Within r²SCAN, H interstitial in amorphous InGaZnO4 (cooling rate 3 K/ps) (charge -1, as a hydroxyl whose O is bonded to Ga at 1.96 Å, In at 2.40 Å, In at 2.53 Å, In at 2.57 Å, with the next O 1.47 Å from H) (remark: a learned potential made the glass; this method's wavenumbers just missed their lab check) is found to have a harmonic O-H stretch wavenumber of 2501 cm-1, a O-H bond length of 1.026 Å and a Bader charge of H of 0.62 e.